DFT results

Task: estimate the DFT-r2SCAN result for an O atom (bonded to 2 In and 2 Zn; 3.44 Å from the defect) at an O vacancy (charge +2; the missing O was bonded to 2 In and 1 Zn; nearest metals In at 2.0 Å, In at 2.1 Å, Zn at 2.3 Å, Ga at 3.1 Å and Zn at 3.2 Å) in a-InGaZnO$_4$ at a low density of 5.24 g/cm³ (remark: not checked against measurements; a learned potential made the glass; includes a lasting rearrangement of the glass; without the cell's charged background, about 0.2 eV higher per unit of positive charge; with the core hole its sign may differ).
Answer: initial-state O 1s binding energy relative to the average for oxygen in the defect-free film 0.05 eV and initial-state oxygen 1s core-electron binding energy minus that of the same atom without the defect 0.15 eV